DFT results

r²SCAN+D3(BJ) predicts that C4N5Se3 in P-1 ((001) plane strained biaxially by +1%) has a largest C–ligand distance in the first coordination shell of 1.463 Å and a perpendicular strain ε_⊥ along the (001) normal of -0.729 %.
r²SCAN+D3(BJ) predicts that C10H16N2O2 in P-1 (at 1.5 GPa) has a largest C–ligand distance in the first coordination shell of 1.396 Å and a volume change of -7.997 %.
r²SCAN+D3(BJ) gives C5H5NO3S in P21/c (at 4 GPa) a largest C–ligand distance in the first coordination shell of 1.382 Å and a volume change of -12.41 %.
HSE06+D3 predicts that CH3N3O2S in P-1 has a largest C–ligand distance in the first coordination shell of 1.090 Å.
HSE06+D3 predicts that C2H6Zn in P21/c (at 8 GPa) has a largest C–ligand distance in the first coordination shell of 1.089 Å and a volume change of -30.66 %.
r²SCAN+D3(BJ) gives C10H8Cl2CuI2N2 in P-1 (+0.5% axial strain in the [100] direction) a largest C–ligand distance in the first coordination shell of 1.388 Å and a mean strain normal to the load axis of -0.104 %.
HSE06+D3 predicts that C6Cl6 in P21/c ((100) plane strained biaxially by +0.5%) has a largest C–ligand distance in the first coordination shell of 1.397 Å and a perpendicular strain ε_⊥ along the (100) normal of -0.516 %.
HSE06+D3 gives CO2-III in Cmce (-2.4% axial strain in the [100] direction) a largest C–ligand distance in the first coordination shell of 1.162 Å.
r²SCAN+D3(BJ) gives C4HClN2S2 in P21/c (at 0.5 GPa) a largest C–ligand distance in the first coordination shell of 1.446 Å and a volume change of -4.427 %.
r2SCAN meta-GGA gives Ti3HfCN2 in P1 (-0.8% axial strain in the [100] direction) a largest C–ligand distance in the first coordination shell of 2.221 Å and a mean strain normal to the load axis of 0.197 %.
r2SCAN meta-GGA gives ordered Si2.5Ge0.5C2 in Imm2 (-2% axial strain in the [100] direction) a largest C–ligand distance in the first coordination shell of 1.954 Å and a mean strain normal to the load axis of 0.427 %.
HSE06 hybrid DFT gives C3Si in Pmma ((001) plane strained biaxially by +1.5%) a largest C–ligand distance in the first coordination shell of 1.830 Å and a perpendicular strain ε_⊥ along the (001) normal of -0.641 %.
DFT (PBEsol) predicts that the barium yttrium carbide Ba5YC6 in C2/m (-1.5% axial strain in the [010] direction) has a largest C–ligand distance in the first coordination shell of 2.441 Å and a mean strain normal to the load axis of 0.644 %.
HSE06+D3 predicts that C2MgN2Se2 in P21/c (at 1.5 GPa) has a largest C–ligand distance in the first coordination shell of 1.163 Å and a volume change of -11.42 %.
HSE06+D3 predicts that α-CF4 in C2/c (at 0.5 GPa) has a largest C–ligand distance in the first coordination shell of 1.325 Å and a volume change of -5.622 %.
HSE06+D3 gives C6H6S6 in P21/c (at 4.5 GPa) a largest C–ligand distance in the first coordination shell of 1.093 Å and a volume change of -19.72 %.
r²SCAN+D3(BJ) gives C8H20AsLiO4 in C2/c (at 3 GPa) a largest C–ligand distance in the first coordination shell of 1.099 Å and a volume change of -16.41 %.
r2SCAN meta-GGA predicts that ordered ScMn2Si0.5Ge0.5C in Amm2 has a largest C–ligand distance in the first coordination shell of 1.801 Å.
r2SCAN meta-GGA gives ordered Ge1.5Si1.5C in Pm ((001) plane strained biaxially by +0.5%) a largest C–ligand distance in the first coordination shell of 1.581 Å and a perpendicular strain ε_⊥ along the (001) normal of -0.343 %.
rVV10 gives C14H6Br2O2 in P-1 (at 8 GPa) a largest C–ligand distance in the first coordination shell of 1.463 Å and a volume change of -20.14 %.
r2SCAN meta-GGA gives Ti2CN in C2/m (-3% axial strain in the [100] direction) a largest C–ligand distance in the first coordination shell of 2.139 Å and a mean strain normal to the load axis of 0.653 %.
r²SCAN+D3(BJ) gives C5FeO5 in C2/c (at 3 GPa) a largest C–ligand distance in the first coordination shell of 1.144 Å and a volume change of -14.65 %.
HSE06+D3 gives C13H10N4Te5 in C2 ((010) plane strained biaxially by -1.5%) a largest C–ligand distance in the first coordination shell of 1.414 Å.
HSE06+D3 gives C4H4Cl2HgN2O in P21/c (at 4.5 GPa) a largest C–ligand distance in the first coordination shell of 1.360 Å and a volume change of -17.90 %.
r²SCAN+D3(BJ) gives C3Se8 in P-1 (at 2 GPa) a largest C–ligand distance in the first coordination shell of 1.860 Å and a volume change of -9.622 %.
r²SCAN+D3(BJ) gives C12H4F4Cl2O2 in P-1 (at 3 GPa) a largest C–ligand distance in the first coordination shell of 1.385 Å and a volume change of -14.50 %.
HSE06+D3 predicts that C18H12 in C2/c (at 0.5 GPa) has a largest C–ligand distance in the first coordination shell of 1.442 Å and a volume change of -3.663 %.
HSE06+D3 predicts that C6H8O5 in P2/c (at 3 GPa) has a largest C–ligand distance in the first coordination shell of 1.387 Å and a volume change of -10.66 %.
HSE06+D3 predicts that C20H16Br2 in P-1 ((001) plane strained biaxially by -0.75%) has a largest C–ligand distance in the first coordination shell of 1.485 Å and a perpendicular strain ε_⊥ along the (001) normal of 0.117 %.
r²SCAN+D3(BJ) gives C6H8N2O2 in P21/c (at 3 GPa) a largest C–ligand distance in the first coordination shell of 1.470 Å and a volume change of -12.31 %.
HSE06 hybrid DFT predicts that C4H12I4N2 in P-1 has a largest C–ligand distance in the first coordination shell of 1.091 Å.
r2SCAN meta-GGA gives Ge5C7 in Cm ((001) plane strained biaxially by -2.4%) a largest C–ligand distance in the first coordination shell of 1.976 Å and a perpendicular strain ε_⊥ along the (001) normal of 1.953 %.